Computed values

Compound  Space group  Case  Method  Result
C11b AlCr<sub>2</sub>  -  Au on the Cr site, substituted fraction x = 1/18  vdW-DF3-opt2  density of states within about 0.4 eV of the Fermi level 0.728 states/eV per atom
CdGdPd  P31m  -  r²SCAN  density of states within about 0.4 eV of the Fermi level 0.627 states/eV per atom; spin polarisation near the Fermi level 9.24 %; largest spin moment on one atom 6.900 μB
Ge2Si3C2  Cm  neutral C-on-Ge antisite (site 1 of 4), 42-atom cell  r²SCAN  density of states within about 0.4 eV of the Fermi level 0.111 states/eV per atom
Y4SiSbTe2  P2/m  -  HISS  density of states within about 0.4 eV of the Fermi level 0.247 states/eV per atom